[r²SCAN] a-In–Ga–Zn–O with cation ratio In:Ga:Zn = 2:1:3, O atom (bonded to 3 In and 1 Zn; 3.86 Å from the defect) at interstitial H (charge -1; as H on metal; nearest metals Zn at 1.9 Å, In at 1.9 Å, Zn at 2.1 Å, Zn at 2.2 Å and In at 3.4 Å) (remark: not checked against measurements; a learned potential made the glass; usually not the lowest form at this charge; includes a lasting rearrangement of the glass; without the cell's charged background, about 0.2 eV higher per unit of positive charge; with the core hole its sign may differ): O 1s XPS binding energy shift (initial-state approximation) referenced to the mean of all O sites in the defect-free film = -0.35 eV, initial-state oxygen 1s core-electron binding energy minus that of the same atom without the defect = 0.01 eV
[r²SCAN] amorphous In2O3, O atom (bonded to 4 In; 3.61 Å from the defect) at interstitial H (charge -1; as H on metal; nearest metals In at 1.7 Å, In at 3.1 Å, In at 3.1 Å, In at 3.2 Å and In at 3.5 Å) (remark: not checked against measurements; a learned potential made the glass; usually not the lowest form at this charge; includes a lasting rearrangement of the glass; without the cell's charged background, about 0.2 eV higher per unit of positive charge; with the core hole its sign may differ): O 1s XPS binding energy shift (initial-state approximation) referenced to the mean of all O sites in the defect-free film = 0.24 eV, initial-state oxygen 1s core-electron binding energy minus that of the same atom without the defect = -0.04 eV
[r²SCAN] amorphous InZnO_x (In/Zn = 2/1), O atom (bonded to 3 In and 1 Zn; 3.95 Å from the defect) at an O vacancy holding two H (charge +2; as one H on metal and a hydroxyl; the missing O was bonded to 4 In; nearest metals In at 2.1 Å, In at 2.3 Å, In at 2.3 Å, In at 2.7 Å and Zn at 3.7 Å) (remark: not checked against measurements; a learned potential made the glass; without the cell's charged background, about 0.2 eV higher per unit of positive charge; with the core hole its sign may differ): O 1s XPS binding energy shift (initial-state approximation) referenced to the mean of all O sites in the defect-free film = -0.27 eV, initial-state oxygen 1s core-electron binding energy minus that of the same atom without the defect = 0.23 eV
[r²SCAN] a-In–Ga–Zn–O with cation ratio In:Ga:Zn = 3:1:1, O atom (bonded to 2 In, 1 Ga and 1 Zn; 2.63 Å from the defect) at an O vacancy (charge 0; the missing O was bonded to 2 In, 1 Ga and 1 Zn; nearest metals Ga at 1.4 Å, In at 2.0 Å, In at 2.2 Å, Zn at 2.6 Å and Ga at 3.2 Å) (remark: not checked against measurements; a learned potential made the glass; it may ionize in a larger cell; with the core hole its sign may differ): O 1s XPS binding energy shift (initial-state approximation) referenced to the mean of all O sites in the defect-free film = 0.26 eV, initial-state oxygen 1s core-electron binding energy minus that of the same atom without the defect = -0.03 eV
[r²SCAN] amorphous In-Ga oxide (In:Ga = 2:1), O atom (bonded to 4 In; 2.55 Å from the defect) at interstitial H (charge -1; as H on metal; nearest metals In at 1.8 Å, In at 2.0 Å, In at 3.0 Å, In at 3.4 Å and Ga at 3.5 Å) (remark: not checked against measurements; a learned potential made the glass; usually not the lowest form at this charge; includes a lasting rearrangement of the glass; without the cell's charged background, about 0.2 eV higher per unit of positive charge; with the core hole its sign may differ): O 1s XPS binding energy shift (initial-state approximation) referenced to the mean of all O sites in the defect-free film = -0.25 eV, initial-state oxygen 1s core-electron binding energy minus that of the same atom without the defect = -0.31 eV
[r²SCAN] amorphous GaZnO_x (Ga/Zn = 5/1), O atom (bonded to 3 Ga; 3.11 Å from the defect) at an O vacancy holding two H (charge 0; as two H on metals; the missing O was bonded to 2 Ga and 1 Zn; nearest metals Ga at 1.7 Å, Ga at 1.9 Å, Zn at 2.0 Å, Ga at 3.0 Å and Ga at 3.2 Å) (remark: not checked against measurements; a learned potential made the glass; with the core hole its sign may differ): O 1s XPS binding energy shift (initial-state approximation) referenced to the mean of all O sites in the defect-free film = -0.20 eV, initial-state oxygen 1s core-electron binding energy minus that of the same atom without the defect = -0.18 eV
[r²SCAN] amorphous InGaO_x (In/Ga = 1/5), O atom (bonded to 1 In and 2 Ga; 3.99 Å from the defect) at an O vacancy holding two H (charge +2; as one H on metal and a hydroxyl; the missing O was bonded to 1 In and 2 Ga; nearest metals Ga at 1.8 Å, Ga at 1.9 Å, In at 2.5 Å, Ga at 3.2 Å and Ga at 3.6 Å) (remark: not checked against measurements; a learned potential made the glass; without the cell's charged background, about 0.2 eV higher per unit of positive charge; with the core hole its sign may differ): O 1s XPS binding energy shift (initial-state approximation) referenced to the mean of all O sites in the defect-free film = -0.18 eV, initial-state oxygen 1s core-electron binding energy minus that of the same atom without the defect = 0.05 eV
[r²SCAN] a-In–Ga–Zn–O with cation ratio In:Ga:Zn = 10:1:1, O atom (bonded to 2 In and 1 Zn; 2.71 Å from the defect) at an O vacancy holding one H (charge -1; as H on metal; the missing O was bonded to 3 In and 1 Zn; nearest metals In at 2.1 Å, In at 2.1 Å, Zn at 2.2 Å, In at 2.6 Å and Zn at 3.7 Å) (remark: not checked against measurements; a learned potential made the glass; it may ionize in a larger cell; metals trap two of the electrons, and in HSE06 such forms are almost never as stable as charge +1; without the cell's charged background, about 0.2 eV higher per unit of positive charge; with the core hole its sign may differ): O 1s XPS binding energy shift (initial-state approximation) referenced to the mean of all O sites in the defect-free film = -0.10 eV, initial-state oxygen 1s core-electron binding energy minus that of the same atom without the defect = 0.14 eV
[r²SCAN] amorphous InGaZnO4 of low density (5.24 g/cm³), O atom (bonded to 4 In; 3.48 Å from the defect) at an O vacancy with one H 2.6 Å away (charge -1; as H on metal; the missing O was bonded to 2 In and 2 Zn; the metals nearest to the vacant site are In at 1.6 Å, In at 2.0 Å, Zn at 2.2 Å, Zn at 2.3 Å and Ga at 3.4 Å) (remark: not checked against measurements; a learned potential made the glass; metals trap two of the electrons, and in HSE06 such forms are almost never as stable as charge +1; without the cell's charged background, about 0.2 eV higher per unit of positive charge; with the core hole its sign may differ): O 1s XPS binding energy shift (initial-state approximation) referenced to the mean of all O sites in the defect-free film = -0.42 eV, initial-state oxygen 1s core-electron binding energy minus that of the same atom without the defect = -0.12 eV
[r²SCAN] amorphous GaZnO_x (Ga/Zn = 2/1), O atom (bonded to 2 Ga and 1 Zn; 2.65 Å from the defect) at an O vacancy holding one H (charge -1; as H on metal; the missing O was bonded to 3 Ga; nearest metals Ga at 1.5 Å, Ga at 1.7 Å, Ga at 2.1 Å, Zn at 3.6 Å and Ga at 3.6 Å) (remark: not checked against measurements; a learned potential made the glass; metals trap two of the electrons; without the cell's charged background, about 0.2 eV higher per unit of positive charge; with the core hole its sign may differ): O 1s XPS binding energy shift (initial-state approximation) referenced to the mean of all O sites in the defect-free film = -0.35 eV, initial-state oxygen 1s core-electron binding energy minus that of the same atom without the defect = -0.14 eV
[r²SCAN] a-In–Ga–Zn–O with cation ratio In:Ga:Zn = 2:3:1, O atom (bonded to 1 In and 2 Ga; to 2 In and 2 Ga without the defect; 3.28 Å from the defect) at an O vacancy holding one H (charge +1; as H on metal; the missing O was bonded to 1 In, 1 Ga and 2 Zn; nearest metals Zn at 1.9 Å, Zn at 2.0 Å, Ga at 2.1 Å, In at 2.4 Å and In at 3.3 Å) (remark: not checked against measurements; a learned potential made the glass; without the cell's charged background, about 0.2 eV higher per unit of positive charge; with the core hole its sign may differ): O 1s XPS binding energy shift (initial-state approximation) referenced to the mean of all O sites in the defect-free film = 0.65 eV, initial-state oxygen 1s core-electron binding energy minus that of the same atom without the defect = -0.13 eV
[r²SCAN] a-In–Ga–Zn–O with cation ratio In:Ga:Zn = 3:1:2, O atom (bonded to 1 In and 2 Ga; 2.64 Å from the defect) at an O vacancy holding one H (charge -1; as H on metal; the missing O was bonded to 1 In, 1 Ga and 2 Zn; nearest metals Ga at 2.0 Å, Zn at 2.1 Å, Zn at 2.1 Å, In at 2.5 Å and Ga at 3.3 Å) (remark: not checked against measurements; a learned potential made the glass; it may ionize in a larger cell; metals trap two of the electrons, and in HSE06 such forms are almost never as stable as charge +1; without the cell's charged background, about 0.2 eV higher per unit of positive charge; with the core hole its sign may differ): O 1s XPS binding energy shift (initial-state approximation) referenced to the mean of all O sites in the defect-free film = -0.04 eV, initial-state oxygen 1s core-electron binding energy minus that of the same atom without the defect = -0.14 eV
[r²SCAN] a-In–Ga–Zn–O with cation ratio In:Ga:Zn = 3:2:1, O atom (bonded to 1 In and 2 Ga; 3.03 Å from the defect) at an O vacancy holding two H (charge +2; as one H on metal and a hydroxyl; the missing O was bonded to 1 In, 1 Ga and 1 Zn; nearest metals Zn at 1.9 Å, Ga at 1.9 Å, In at 2.3 Å, Ga at 3.3 Å and In at 3.7 Å) (remark: not checked against measurements; a learned potential made the glass; without the cell's charged background, about 0.2 eV higher per unit of positive charge; with the core hole its sign may differ): O 1s XPS binding energy shift (initial-state approximation) referenced to the mean of all O sites in the defect-free film = 0.48 eV, initial-state oxygen 1s core-electron binding energy minus that of the same atom without the defect = 0.18 eV
[r²SCAN] amorphous GaZnO_x (Ga/Zn = 1/1), O atom (neighbours Ga at 1.83 Å (which has 4 O), Zn at 1.92 Å (3 O), Zn at 1.92 Å (4 O); 2.86 Å from the defect) at an O vacancy (charge 0; the missing O was bonded to 1 Ga and 2 Zn; nearest metals Ga at 1.5 Å, Zn at 1.6 Å, Zn at 1.7 Å, Zn at 3.5 Å and Zn at 3.6 Å) (remark: not checked against measurements; a learned potential made the glass; with the core hole its sign may differ): O 1s XPS binding energy shift (initial-state approximation) referenced to the mean of all O sites in the defect-free film = -0.18 eV, initial-state oxygen 1s core-electron binding energy minus that of the same atom without the defect = 0.21 eV
[r²SCAN] amorphous GaZnO_x (Ga/Zn = 1/2), O atom (bonded to 1 Ga and 2 Zn; 3.50 Å from the defect) at an O vacancy holding one H (charge -1; as H on metal; the missing O was bonded to 3 Ga; nearest metals Ga at 1.5 Å, Ga at 1.9 Å, Ga at 2.0 Å, Zn at 2.5 Å and Zn at 3.4 Å) (remark: not checked against measurements; a learned potential made the glass; it may ionize in a larger cell; metals trap two of the electrons, and in HSE06 such forms are almost never as stable as charge +1; without the cell's charged background, about 0.2 eV higher per unit of positive charge; with the core hole its sign may differ): O 1s XPS binding energy shift (initial-state approximation) referenced to the mean of all O sites in the defect-free film = -0.21 eV, initial-state oxygen 1s core-electron binding energy minus that of the same atom without the defect = -0.09 eV
[r²SCAN] amorphous InZnO_x (In/Zn = 1/3), O atom (bonded to 1 In and 3 Zn; 2.76 Å from the defect) at interstitial H (charge -1; as H on metal; nearest metals In at 1.8 Å, Zn at 2.5 Å, Zn at 2.6 Å, Zn at 2.7 Å and Zn at 3.2 Å) (remark: not checked against measurements; a learned potential made the glass; usually not the lowest form at this charge; without the cell's charged background, about 0.2 eV higher per unit of positive charge; with the core hole its sign may differ): O 1s XPS binding energy shift (initial-state approximation) referenced to the mean of all O sites in the defect-free film = 0.05 eV, initial-state oxygen 1s core-electron binding energy minus that of the same atom without the defect = -0.44 eV